DFT results

With DFT-PBEsol, we obtain for CaZrO3 perovskite ((110) film at -2% biaxial strain, space group Pnma, pseudocubic axes a ≤ b, single domain at 0 K and fixed strain) (remark: not checked against measurements) an average static dielectric constant of 33.3, an out-of-plane ε(0) of 31.1, a static εr (E ∥ a) of 30.6, a static dielectric tensor component εbb of 30.6 and a static dielectric constant along c of 38.5.
Calculations on tetragonal (P42/nmc) Hf0.5Zr0.5O2 with Sr on 3.12% of the cation sites and compensating vacancies on 1.56% of the O sites (clamped to the polar phase's (111) plane at 0% biaxial strain, in its own lowest orientation, one quasi-random Zr16Hf15SrO63 cell) with DFT-r2SCAN (remark: the same calculation in r2SCAN+rVV10 missed its lab check; the tetragonal cell is distorted, and is tetragonal only on average) yield a mean static relative permittivity at constant strain of 37.6, a static ε^S33 in the film frame, fourfold axis at ~55° to the film normal of 38.6, a smallest principal static relative permittivity, strain-clamped of 22.2, an intermediate principal static κ at fixed strain of 41.9 and a largest principal low-frequency dielectric constant, clamped (fixed strain) of 48.8.
Calculations on gadolinium and gallium co-doped monoclinic ZrO2 (P21/c) on 3.12% and 3.12% of cation sites respectively, with 1.56% of O sites vacant for charge compensation (stress-free, one quasi-random Zr30GdGaO63 cell) with DFT-r2SCAN yield a mean static relative permittivity at constant strain of 20.1, a smallest principal static relative permittivity, strain-clamped of 17.3, an intermediate principal static κ at fixed strain of 20.8 and a largest principal low-frequency dielectric constant, clamped (fixed strain) of 22.2.
Calculations on monoclinic (P21/c) ZrO2 (clamped to the polar phase's (001) plane at -1% biaxial strain, in its own lowest orientation) with DFT (LDA) (remark: not checked against measurements) yield a mean static relative permittivity at constant strain of 19.0, a clamped out-of-plane static dielectric constant with the long axis normal to the film and the 2-fold axis in-plane of 15.8, an average high-frequency dielectric constant ε∞ of 5.33, a smallest principal static relative permittivity, strain-clamped of 15.6, an intermediate principal static κ at fixed strain of 20.0 and a largest principal low-frequency dielectric constant, clamped (fixed strain) of 21.3.
Calculations on monoclinic (P21/c) ZrO2 with Ce on 6.25% of the cation sites (clamped to the polar phase's (001) plane at -1% biaxial strain, in its own lowest orientation, one quasi-random Zr30Ce2O64 cell) with DFT-r2SCAN (remark: not checked against measurements) yield a mean static relative permittivity at constant strain of 20.5, a clamped out-of-plane static dielectric constant with the long axis normal to the film and the 2-fold axis in-plane of 17.4, an average high-frequency dielectric constant ε∞ of 4.99, a smallest principal static relative permittivity, strain-clamped of 17.1, an intermediate principal static κ at fixed strain of 21.8 and a largest principal low-frequency dielectric constant, clamped (fixed strain) of 22.5.
With r2SCAN+rVV10 with PBEsol's Born charges and ε∞, we obtain for an anatase cell of 16 TiO2 units in which zinc replaces 1 of the titanium atoms and 1 oxygen atom is missing (lowest arrangement found, stress-free, space group Pm, the ideal anatase cell's axes a ≤ b, single domain at 0 K and fixed strain) (remark: this method missed its lab check; the cell is polar, so this may be a frozen ferroelectric's response) an average static dielectric constant of 43.6, a static εr (E ∥ a) of 50.9, a static dielectric tensor component εbb of 55.7 and a static dielectric constant along c of 24.3.
With r2SCAN+rVV10 with PBEsol's Born charges and ε∞, we obtain for rutile-phase TiO2 containing 2 Al in place of Ti and 1 vacant O site per 8 formula units (lowest arrangement found, (001) film at -1% biaxial strain, space group Cm, the ideal rutile cell's axes a ≤ b, single domain at 0 K and fixed strain) (remark: this method missed its lab check; undoped rutile TiO2 comes out much too soft) an average static dielectric constant of 42.1, an out-of-plane ε(0) of 64.6, a static εr (E ∥ a) of 30.9, a static dielectric tensor component εbb of 30.9 and a static dielectric constant along c of 64.7.
Calculations on ZrO2, tetragonal, S.G. P42/nmc, cation sites 3.12% Lu and 3.12% Nb (stress-free, one quasi-random Zr30LuNbO64 cell) with DFT-r2SCAN (remark: the same calculation in r2SCAN+rVV10 missed its lab check) yield a mean static relative permittivity at constant strain of 56.1, a smallest principal static relative permittivity, strain-clamped of 18.5, an intermediate principal static κ at fixed strain of 72.5 and a largest principal low-frequency dielectric constant, clamped (fixed strain) of 77.2.
With DFT-PBEsol, we obtain for Ca-substituted polar orthorhombic ZrO2 with Ca on 3.12% of cation sites and 1.56% of the O sites vacant to compensate it ((111) film at 0% biaxial strain, one quasi-random Zr31CaO63 cell) (remark: not checked against measurements) a mean static relative permittivity at constant strain of 26.4, an out-of-plane static dielectric constant at fixed strain of 26.9, an average high-frequency dielectric constant ε∞ of 5.44, a static dielectric tensor component ε11 at fixed strain, with 1 along the long axis a of 22.5, a static relative permittivity εr along the b axis at constant strain of 28.2 and a κ along the polar axis c (static, fixed strain) of 28.4.
With DFT-PBEsol, we obtain for tin-alloyed rutile TiO2 containing 1 Sn in place of Ti per 8 formula units ((101) film clamped to the lattice of RuO2, space group P1, the ideal rutile cell's axes, single domain at 0 K and fixed strain) (remark: the same calculation in r2SCAN+rVV10 missed its lab check; a very soft mode makes the permittivity uncertain normal to the film; functionals disagree on whether it's polar; for one orientation of the dopants; the cell is polar, so this may be a frozen ferroelectric's response; undoped rutile TiO2 comes out much too soft) an average static dielectric constant of 244, an out-of-plane ε(0) of 307, a static εr (E ∥ a) of 322, a static dielectric tensor component εbb of 189 and a static dielectric constant along c of 222.
With r2SCAN+rVV10 with PBEsol's Born charges and ε∞, we obtain for perovskite CaTiO3 with 2 Y for Ca and 1 Ca vacancy in 8 formula units (lowest arrangement found, stress-free, space group Pm, pseudocubic axes a ≤ b ≤ c, single domain at 0 K and fixed strain) (remark: this method missed its lab check; the perovskite cell's tilts and polarity may come from its cation order; the cell is polar, so this may be a frozen ferroelectric's response; r2SCAN+rVV10 overestimates undoped CaTiO3's permittivity) an average static dielectric constant of 103, a static εr (E ∥ a) of 90.2, a static dielectric tensor component εbb of 158 and a static dielectric constant along c of 59.6.
With r2SCAN+rVV10, we obtain for Y-substituted polar orthorhombic Hf0.5Zr0.5O2 with Y on 6.25% of cation sites and 1.56% of the O sites vacant to compensate it ((111) film at +2% biaxial strain, one quasi-random Hf15Zr15Y2O63 cell) (remark: not checked against measurements) a mean static relative permittivity at constant strain of 26.1, an out-of-plane static dielectric constant at fixed strain of 24.7, an average high-frequency dielectric constant ε∞ of 4.81, a static dielectric tensor component ε11 at fixed strain, with 1 along the long axis a of 21.2, a static relative permittivity εr along the b axis at constant strain of 27.2 and a κ along the polar axis c (static, fixed strain) of 30.0.
With DFT (LDA), we obtain for polar orthorhombic ZrO2 (space group Pca2_1) with 6.25% of the cations replaced by La and 6.25% by Ta ((001) film at 0% biaxial strain, one quasi-random Zr28La2Ta2O64 cell) (remark: not checked against measurements) a mean static relative permittivity at constant strain of 26.5, an out-of-plane static dielectric constant at fixed strain of 28.0, an average high-frequency dielectric constant ε∞ of 5.52, a static dielectric tensor component ε11 at fixed strain, with 1 along the long axis a of 22.5, a static relative permittivity εr along the b axis at constant strain of 28.9 and a κ along the polar axis c (static, fixed strain) of 28.0.
Calculations on polar orthorhombic (Pca21) Hf0.5Zr0.5O2 with Lu on 6.25% of the cation sites and compensating vacancies on 1.56% of the O sites ((111) film at 0% biaxial strain, one quasi-random Hf15Zr15Lu2O63 cell) with DFT-PBEsol (remark: not checked against measurements) yield a mean static relative permittivity at constant strain of 23.9, an out-of-plane static dielectric constant at fixed strain of 23.6, an average high-frequency dielectric constant ε∞ of 5.25, a static dielectric tensor component ε11 at fixed strain, with 1 along the long axis a of 20.9, a static relative permittivity εr along the b axis at constant strain of 25.8 and a κ along the polar axis c (static, fixed strain) of 25.0.
Calculations on Ba-substituted polar orthorhombic ZrO2 with Ba on 3.12% of cation sites and 1.56% of the O sites vacant to compensate it ((111) film at +2% biaxial strain, one quasi-random Zr31BaO63 cell) with DFT (LDA) (remark: not checked against measurements) yield a mean static relative permittivity at constant strain of 27.2, an out-of-plane static dielectric constant at fixed strain of 26.0, an average high-frequency dielectric constant ε∞ of 5.45, a static dielectric tensor component ε11 at fixed strain, with 1 along the long axis a of 23.1, a static relative permittivity εr along the b axis at constant strain of 28.8 and a κ along the polar axis c (static, fixed strain) of 29.7.
With DFT-HSE06, we obtain for HfO2 in the tetragonal P42/nmc structure with Ba replacing 9.38% of the cations, charge-balanced by vacancies on 4.69% of the O sites (stress-free, one quasi-random Hf29Ba3O61 cell) (remark: the same calculation in r2SCAN+rVV10 missed its lab check; the tetragonal cell is distorted, and is tetragonal only on average) a mean static relative permittivity at constant strain of 33.5, a smallest principal static relative permittivity, strain-clamped of 24.8, an intermediate principal static κ at fixed strain of 30.4 and a largest principal low-frequency dielectric constant, clamped (fixed strain) of 45.3.
With r2SCAN+rVV10, we obtain for P42/nmc tetragonal ZrO2:(Nb,N), Nb on 12.5% of cation sites, N on 6.25% of anion sites (stress-free, one quasi-random Zr28Nb4O60N4 cell) (remark: this method missed its lab check) a mean static relative permittivity at constant strain of 45.5, a smallest principal static relative permittivity, strain-clamped of 19.6, an intermediate principal static κ at fixed strain of 54.3 and a largest principal low-frequency dielectric constant, clamped (fixed strain) of 62.5.
With DFT-HSE06, we obtain for P21/c HfO2 with 6.25% of the cations replaced by Lu, charge-balanced by O vacancies at 1.56% site concentration (stress-free, one quasi-random Hf30Lu2O63 cell) a mean static relative permittivity at constant strain of 16.7, a smallest principal static relative permittivity, strain-clamped of 14.3, an intermediate principal static κ at fixed strain of 17.3 and a largest principal low-frequency dielectric constant, clamped (fixed strain) of 18.6.
With r2SCAN+rVV10, we obtain for ZrO2 in the tetragonal P42/nmc structure with In replacing 6.25% of the cations, charge-balanced by vacancies on 1.56% of the O sites (clamped to the polar phase's (001) plane at -2% biaxial strain, in its own lowest orientation, one quasi-random Zr30In2O63 cell) (remark: this method missed its lab check) a mean static relative permittivity at constant strain of 37.4, an ε⊥ at constant strain (4-fold axis in-plane) of 50.2, a smallest principal static relative permittivity, strain-clamped of 19.2, an intermediate principal static κ at fixed strain of 42.3 and a largest principal low-frequency dielectric constant, clamped (fixed strain) of 50.6.
Calculations on V,N-codoped monoclinic Hf0.5Zr0.5O2 (P21/c) with V on 6.25% of cation sites and N on 3.12% of anion sites (stress-free, one quasi-random Hf15Zr15V2O62N2 cell) with DFT-HSE06 yield a mean static relative permittivity at constant strain of 19.0, a smallest principal static relative permittivity, strain-clamped of 16.6, an intermediate principal static κ at fixed strain of 20.1 and a largest principal low-frequency dielectric constant, clamped (fixed strain) of 20.3.
With DFT (LDA), we obtain for gadolinium–cerium co-doped tetragonal Hf0.5Zr0.5O2 (P42/nmc), on 6.25% and 3.12% of cation sites respectively, with 1.56% of O sites vacant as compensation (stress-free, one quasi-random Zr15Hf14Gd2CeO63 cell) (remark: the same calculation in r2SCAN+rVV10 missed its lab check) a mean static relative permittivity at constant strain of 40.5, a smallest principal static relative permittivity, strain-clamped of 24.8, an intermediate principal static κ at fixed strain of 40.1 and a largest principal low-frequency dielectric constant, clamped (fixed strain) of 56.6.
Calculations on tetragonal (P42/nmc) HfO2 with Ca on 3.12% of the cation sites and compensating vacancies on 1.56% of the O sites (clamped to the polar phase's (111) plane at +3% biaxial strain, in its own lowest orientation, one quasi-random Hf31CaO63 cell) with DFT (LDA) (remark: the same calculation in r2SCAN+rVV10 missed its lab check; the tetragonal cell is distorted, and is tetragonal only on average) yield a mean static relative permittivity at constant strain of 25.0, a static ε^S33 in the film frame, fourfold axis at ~55° to the film normal of 22.1, a smallest principal static relative permittivity, strain-clamped of 21.1, an intermediate principal static κ at fixed strain of 24.6 and a largest principal low-frequency dielectric constant, clamped (fixed strain) of 29.3.
Calculations on a rocksalt-structured MgO/CaO superlattice with (110) interfaces (2 and 2 cation planes in turn, stress-free, space group Pmmn, pseudocubic axes a ≤ b, single domain at 0 K and fixed strain) with DFT (LDA) (remark: not checked against measurements; r2SCAN+rVV10 misses the rise in permittivity seen in real (Be,Mg)O films) yield an average static dielectric constant of 20.0, an ε⊥(ω = 0) normal to the layers of 12.1, a static εr (E ∥ a) of 12.4, a static dielectric tensor component εbb of 12.4 and a static dielectric constant along c of 35.0.
Calculations on Ga-doped SrTiO3 perovskite with 1 Ga on Ti sites and 1 interstitial hydrogen per 8 f.u. (lowest arrangement found, stress-free, space group Pm, pseudocubic axes a ≤ b ≤ c, single domain at 0 K and fixed strain) with r2SCAN+rVV10 with PBEsol's Born charges and ε∞ (remark: this method missed its lab check; a very soft mode makes the permittivity uncertain along one axis; functionals disagree over twofold along one direction; functionals disagree on whether it's polar; the cell is polar, so this may be a frozen ferroelectric's response; its symmetry isn't settled; omits the quantum motion that keeps real SrTiO3 non-polar) yield an average static dielectric constant of 1700, a static εr (E ∥ a) of 120, a static dielectric tensor component εbb of 104 and a static dielectric constant along c of 4880.
Calculations on Gd,F-codoped monoclinic ZrO2 (P21/c) with Gd on 6.25% of cation sites and F on 3.12% of anion sites (stress-free, one quasi-random Zr30Gd2O62F2 cell) with DFT (LDA) yield a mean static relative permittivity at constant strain of 19.2, a smallest principal static relative permittivity, strain-clamped of 15.8, an intermediate principal static κ at fixed strain of 20.2 and a largest principal low-frequency dielectric constant, clamped (fixed strain) of 21.5.
With r2SCAN+rVV10 with PBEsol's Born charges and ε∞, we obtain for rutile-phase TiO2 containing 2 Al in place of Ti and 1 vacant O site per 16 formula units (one quasi-random cell, stress-free, space group Cm, the ideal rutile cell's axes a ≤ b, single domain at 0 K and fixed strain) (remark: this method missed its lab check; the cell is polar, so this may be a frozen ferroelectric's response; undoped rutile TiO2 comes out much too soft) an average static dielectric constant of 158, a static εr (E ∥ a) of 152, a static dielectric tensor component εbb of 152 and a static dielectric constant along c of 171.
With r2SCAN+rVV10, we obtain for ZrO2:Al,V (6.25 and 6.25 cat%, respectively) in the monoclinic P21/c phase (stress-free, one quasi-random Zr28Al2V2O64 cell) a mean static relative permittivity at constant strain of 21.6, a smallest principal static relative permittivity, strain-clamped of 16.6, an intermediate principal static κ at fixed strain of 23.4 and a largest principal low-frequency dielectric constant, clamped (fixed strain) of 24.8.
Calculations on monoclinic (P21/c) HfO2 with Si on 12.5% of the cation sites, with the dopants filling adjacent cation planes in turn, normal to the polar phase's a axis (stress-free, Hf28Si4O64 cell) with DFT-r2SCAN yield a mean static relative permittivity at constant strain of 17.9, a smallest principal static relative permittivity, strain-clamped of 14.5, an intermediate principal static κ at fixed strain of 19.0 and a largest principal low-frequency dielectric constant, clamped (fixed strain) of 20.1.
Calculations on TiO2:Ga,Li (rutile, 2 Ga_Ti + 2 Li_i in 8 f.u.) (lowest arrangement found, stress-free, space group C2, the ideal rutile cell's axes a ≤ b, single domain at 0 K and fixed strain) with r2SCAN+rVV10 with PBEsol's Born charges and ε∞ (remark: this method missed its lab check; functionals give different forms of the rutile cell; undoped rutile TiO2 comes out much too soft) yield an average static dielectric constant of 33.9, a static εr (E ∥ a) of 26.2, a static dielectric tensor component εbb of 24.3 and a static dielectric constant along c of 51.2.
With r2SCAN+rVV10, we obtain for Ti-substituted Pca2₁ HfO2, 6.25% of cation sites ((001) film at +1% biaxial strain, one quasi-random Hf30Ti2O64 cell) (remark: not checked against measurements) a mean static relative permittivity at constant strain of 24.5, an out-of-plane static dielectric constant at fixed strain of 25.2, an average high-frequency dielectric constant ε∞ of 4.85, a static dielectric tensor component ε11 at fixed strain, with 1 along the long axis a of 21.0, a static relative permittivity εr along the b axis at constant strain of 27.2 and a κ along the polar axis c (static, fixed strain) of 25.2.
Calculations on Pca2₁ ZrO2 with Si on 6.25% of cation sites, the dopants filling neighbouring cation planes one after another along b (stress-free, Zr30Si2O64 cell) with DFT (LDA) yield a mean static relative permittivity at constant strain of 27.7, a static dielectric tensor component ε11 at fixed strain, with 1 along the long axis a of 20.9, a static relative permittivity εr along the b axis at constant strain of 27.8 and a κ along the polar axis c (static, fixed strain) of 34.3.
Calculations on polar orthorhombic (Pca21) ZrO2 with Si on 6.25% of the cation sites and uncompensated vacancies on 1.56% of the O sites (stress-free, one quasi-random Zr30Si2O63 cell) with DFT-r2SCAN (remark: not checked against measurements) yield a mean static relative permittivity at constant strain of 25.8, an average high-frequency dielectric constant ε∞ of 5.10, a static dielectric tensor component ε11 at fixed strain, with 1 along the long axis a of 20.2, a static relative permittivity εr along the b axis at constant strain of 28.2 and a κ along the polar axis c (static, fixed strain) of 29.1.